crystal	symmetry	case	theory	remark	result
rhombohedral CrSe<sub>8</sub>Sn<sub>4</sub>	R-3m, #166	neutral interstitial boron atom (B<sub>i</sub>), 26-atom supercell	HSE12s	-	net spin moment of the cell 6.813 μB; largest spin moment on one atom 3.488 μB
tavorite FFeLiO<sub>4</sub>S	P-1, #2	neutral lithium vacancy (VLi), 32-atom supercell	WC	doubtful	net spin moment of the cell 0.055 μB; largest spin moment on one atom 3.722 μB
monoclinic CaMoO<sub>5</sub>Si	C2/c, #15	neutral oxygen vacancy (VO) (site 2 of 3), 32-atom supercell	r²SCAN	-	net spin moment of the cell 8 μB; largest spin moment on one atom 1.001 μB
ZnSiO3	Ibam	Bi substituting for Si, 1 in 8	v2-sregTM	-	net spin moment of the cell 1.003 μB; largest spin moment on one atom 0.197 μB
rhombohedral KPrS<sub>2</sub>	R-3m, #166	bismuth-for-praseodymium substitution (BiPr), 1 out of 7	r²SCAN+SOC	-	net spin moment of the cell 11.95 μB; largest spin moment on one atom 1.881 μB; largest orbital moment on one atom, in size 0.401 μB
trigonal At<sub>6</sub>VZr	P-31m, #162	neutral interstitial zirconium (Zr<sub>i</sub>), 24-atom supercell	r²SCAN+D3(BJ)	-	net spin moment of the cell 9.001 μB; largest spin moment on one atom 2.560 μB
monoclinic Mo<sub>4</sub>SSe<sub>2</sub>Te<sub>5</sub>	Cm, #8	nitrogen-for-selenium substitution (NSe) (site 2 of 2), 1 out of 4	optB88-vdW	doubtful	net spin moment of the cell 0.001 μB; largest spin moment on one atom 0.000 μB
rhombohedral Ba<sub>2</sub>LaO<sub>6</sub>Ta	R-3, #148	cerium-for-barium substitution (CeBa), 25% Ce substitution	PBEsol	doubtful: the moment doesn't fit the electron count, so bands are partly filled on this k-mesh	net spin moment of the cell 1.66 μB; largest spin moment on one atom 1.027 μB
CoC4N2H4Cl2	-	As substituting for C in a sheet, 1 in 8	PBEsol	-	net spin moment of the cell 1 μB; largest spin moment on one atom 1.004 μB
chalcopyrite AgGaSe<sub>2</sub>	-	ruthenium-for-gallium substitution (RuGa), 1 out of 10	LDA	doubtful	net spin moment of the cell 0.278 μB; largest spin moment on one atom 0.135 μB
Cd7HgS8	P3m1	neutral Cd vacancy (site 4 of 7), 48-atom cell	PBEsol	doubtful: the moment doesn't fit the electron count, so bands are partly filled on this k-mesh	net spin moment of the cell 0.657 μB; largest spin moment on one atom 0.092 μB
double perovskite Sr2AlTaO6	Fm-3m	Sn substituting for Ta, 1 in 4	r²SCAN	doubtful	net spin moment of the cell 0.330 μB; largest spin moment on one atom 0.030 μB